DFT results

compound, system, method, remark, second in-plane principal strain ε2 of the electrode lattice-matched to the film (tension positive) [%], upper principal value of the electrode's lattice-mismatch strain when fitted to the film (positive if stretched) [%]
Pca21 HfO₂(001) capacitor with SrO-terminated SrVO₃(001) electrodes under short-circuit boundary conditions, "8 cation planes thick, cubic perovskite SrVO3 strained to fit the film, abrupt single-domain model, polarization counted from cubic fluorite", r²SCAN+rVV10, not checked against measurements, -7.2, -3.3
tetragonal (P4mm) BaTiO₃(001) sandwiched between short-circuited Au(001) electrodes, "17 cation planes thick, ending in BaO, fcc Au strained to fit the film, abrupt single-domain model", r²SCAN+rVV10, not checked against measurements, -3.6, -3.6
"Mo/o-Hf₀.₅Zr₀.₅O₂/Mo stack in short circuit ((001)-oriented Pca2_1 film, (110)-oriented metal)", "8 cation planes thick, ordered alloy, at +1% biaxial strain, bcc Mo strained to fit the film, abrupt single-domain model, polarization counted from cubic fluorite", r²SCAN+rVV10, not checked against measurements, 1.7, 3.6